Calculated properties

r2SCAN+SOC run on Ta2GaC MAX phase finished: electronic density of states near the Fermi level (within about 0.4 eV) = 0.337 states/eV per atom
optB86b-vdW run on Mg3BN3 [No. 123], gold dopant on a magnesium site (5-fold site), 1 of 24 replaced (remark: doubtful) finished: total magnetic moment per cell = 0.334 μB, largest atomic spin magnetic moment = 0.104 μB
EV93 run on B2 OsAl, (110) surface, 12.7-Å-thick slab finished: electron work function = 4.4 eV
AM05 run on Ba4RhO6 [I4/mmm] finished: electronic density of states near the Fermi level (within about 0.4 eV) = 0.390 states/eV per atom